Within r²SCAN-D4//ωB97X-D3(BJ), the process CF2ClBr(g) + e⁻ → CFClBr(g) + F⁺(g) + 2e⁻ is found to have a thermochemical reaction threshold ΔE(0 K) of 22.25 eV.

Within B2GP-PLYP-D3(BJ)//ωB97X-D3(BJ), the process AlI2(g) + e⁻ → AlI(g) + I⁺(g) + 2e⁻ (remark: not checked against measurements) is found to have a thermochemical reaction threshold ΔE(0 K) of 11.97 eV.

Within B2GP-PLYP-D3(BJ)//ωB97X-D3(BJ), the gas-phase ion-pair formation e⁻ + AsMe2(NCO) → AsMe2⁺ + NCO⁻ + e⁻ (remark: not checked against measurements) is found to have a thermochemical reaction threshold ΔE(0 K) of 7.84 eV.

Within B2GP-PLYP-D3(BJ)//ωB97X-D3(BJ), the gas-phase ion-pair formation e⁻ + BCpCl2 → BCpCl⁺ + Cl⁻ + e⁻ (remark: not checked against measurements) is found to have a thermochemical reaction threshold ΔE(0 K) of 6.50 eV.

Within B2GP-PLYP-D3(BJ)//ωB97X-D3(BJ), the ionizing electron–CF3CN collision in the gas phase that yields the CF3 cation, a neutral CN fragment and 2 free electrons (parent molecule: trifluoroacetonitrile) (remark: this method's mean absolute error is over its lab check's limit) is found to have a thermochemical reaction threshold ΔE(0 K) of 13.99 eV.

Within B2GP-PLYP-D3(BJ)//ωB97X-D3(BJ), the gas-phase ion-pair formation e⁻ + LuCl2 → LuCl⁺ + Cl⁻ + e⁻ (remark: not checked against measurements) is found to have a thermochemical reaction threshold ΔE(0 K) of 7.89 eV.

the gas-phase dissociative electron attachment e⁻ + SnMe3(OH) → SnMe3⁻ + OH was studied in B2GP-PLYP-D3(BJ)//ωB97X-D3(BJ) (remark: not checked against measurements), where its thermochemical reaction threshold ΔE(0 K) equals 2.51 eV.

Within CCSD(T)//ωB97X-D3(BJ), dissociative electron capture by gaseous YOCl to give YO + Cl⁻ (remark: not checked against measurements) is found to have a thermochemical reaction threshold ΔE(0 K) of 1.10 eV.

the gas-phase dissociative ionization e⁻ + ZrCpF → ZrF + Cp⁺ + 2 e⁻ was studied in r²SCAN-D4//ωB97X-D3(BJ) (remark: not checked against measurements; a ground state's spin is unsure), where its thermochemical reaction threshold ΔE(0 K) equals 12.86 eV.

the gas-phase dissociative electron attachment e⁻ + SnCl(NMe2) → SnCl⁻ + NMe2 was studied in ωB97M-V//ωB97X-D3(BJ) (remark: not checked against measurements), where its thermochemical reaction threshold ΔE(0 K) equals 1.42 eV.

the gas-phase electron-impact dissociative ionization e + WCl2Br2 → WCl2Br⁺ + Br + 2e was studied in B2GP-PLYP-D3(BJ)//ωB97X-D3(BJ) (remark: not checked against measurements; a ground state's spin is unsure), where its thermochemical reaction threshold ΔE(0 K) equals 11.42 eV.

the gas-phase DEA reaction SiF3I + e⁻ → SiF2I⁻ + F was studied in B2GP-PLYP-D3(BJ)//ωB97X-D3(BJ) (remark: not checked against measurements), where its thermochemical reaction threshold ΔE(0 K) equals 3.86 eV.